Calculated properties

Q: What does r2SCAN give for recoil-free γ-ray resonance absorption by ruthenium-99 in Ti4Ru3Pt (#47)?
A: The mean isomer shift against Ru metal is -0.01 mm/s.

Task: estimate the r2SCAN result for recoil-free γ-ray resonance absorption by ruthenium-99 in La6Ru2IrAu (#146).
Answer: mean isomer shift against Ru metal 0.21 mm/s